Calculated properties

Crystal	Symmetry	Method	Remark	Bulk elastic modulus [GPa]
ZrGeS2Se2	#164	rVV10	-	36
LaCu4Zn2	#139	PBEsol	-	107
Cu3PdNi4	#166	PBEsol	-	201
Cu3In	#221	r2SCAN	-	130
RaMgAsH	#156	PET-MAD-S 1.6 (machine-learned potential)	-	40
Nb4Rh4SbP3	P-43m	MACE-MPA-0 (machine-learned potential)	-	176
CuAl4	R-3m	EAM (force field)	-	86
Y3Fe2Zn	#123	PBEsol	doubtful: it relaxed to a cell whose proportions differ from the given one's by over 8%	68
ordered CdGe0.5Si0.5N2	#82	MACE-MPA-0+D3(BJ) (machine-learned potential)	-	159
MgSiAsP	#24	PET-OMat-S (machine-learned potential)	-	64
Rb3LuBr6	#148	PBEsol	-	12
CaNi2InZn2	#164	HSE03	-	65
ScAgZrS4	Imma	PET-OMAD-S (machine-learned potential)	-	77
Li2InGaSe4	I-4	PET-OMat-S+D3(BJ) (machine-learned potential)	-	38
BeMg2ZnTe4	P-42m	PBEsol	-	45
TiNbGe2As2	#99	PBEsol	-	139
HfSH2	R3m	PBEsol	-	132
Li2YAlO4	#121	PET-OMAD-S (machine-learned potential)	-	111
CsRbN3I	P4212	PBEsol	-	15
NbV3Fe4Sb4	#215	PBEsol	-	179
Ir3Ga2Al	P4/mmm	r2SCAN	-	247
Pt2Br5ClI2	Cm	r²SCAN+D3(BJ)	-	26
HfGaSe	#129	PBEsol	-	118
AgBS2	I-42d	r2SCAN	-	99
Fe2Al3	#164	PBEsol	not the ground state	120
Ti4Ru4C3N	#107	PBEsol	-	279
HfPd2Al	#123	PBEsol	-	167
SrCuBiF	#129	PET-MAD-S 1.6 (machine-learned potential)	-	52
ordered In0.75Ga0.25Sb0.25P0.25As0.5	#8	PBEsol	-	56
ScAlGa	Cmcm	PBEsol	-	89
Tl2SnHg2Te4	#12	PBEsol	-	27
VTiTaO6	P42nm	MACE-MPA-0 (machine-learned potential)	-	199